ωB97M-V//ωB97X-D3(BJ) run on gas-phase dissociative ionization e⁻ + AlMe2(NMe2) → AlMe2 + NMe2⁺ (rearranged) + 2 e⁻ (remark: not checked against measurements) finished: 0 K thermochemical limit for the reaction = 9.90 eV
CCSD(T)//ωB97X-D3(BJ) run on gas-phase dissociative electron attachment e⁻ + GeH3(OtBu) → GeH2(OtBu)⁻ + H (remark: not checked against measurements) finished: 0 K thermochemical limit for the reaction = 1.73 eV
PBE0-D3(BJ)//ωB97X-D3(BJ) run on the gas-phase dissociative electron attachment e⁻ + Co(CF3)(CO)3 → Co(CO)3⁻ + CF3 (remark: not checked against measurements; the double hybrid and the other functionals disagree; a ground state's spin is unsure) finished: 0 K thermochemical limit for the reaction = 0.27 eV
CCSD(T)//ωB97X-D3(BJ) run on gas-phase ion-pair formation e⁻ + InMe2(nBu) → InMe(nBu)⁺ + CH3⁻ + e⁻ (remark: not checked against measurements) finished: 0 K thermochemical limit for the reaction = 8.23 eV
ωB97M-V//ωB97X-D3(BJ) run on the gas-phase dissociative ionization e⁻ + ScPhCl2 → ScCl2⁺ + Ph + 2 e⁻ (remark: not checked against measurements) finished: 0 K thermochemical limit for the reaction = 10.60 eV
B2GP-PLYP-D3(BJ)//ωB97X-D3(BJ) run on gas-phase dissociative ionization e⁻ + ScH(NEtMe)2 → Sc(NEtMe)2⁺ (rearranged) + H + 2 e⁻ (remark: not checked against measurements) finished: 0 K thermochemical limit for the reaction = 7.88 eV
B2GP-PLYP-D3(BJ)//ωB97X-D3(BJ) run on gas-phase dissociative ionization e⁻ + ZrCp(NMe2)2 → ZrCp(NMe2) + NMe2⁺ (rearranged) + 2 e⁻ (remark: not checked against measurements) finished: 0 K thermochemical limit for the reaction = 9.68 eV
B2GP-PLYP-D3(BJ)//ωB97X-D3(BJ) run on the gas-phase dissociative electron attachment e⁻ + Nb(tBu)Cl4 → Nb(tBu)Cl3⁻ (rearranged) + Cl (remark: not checked against measurements) finished: 0 K thermochemical limit for the reaction = 1.13 eV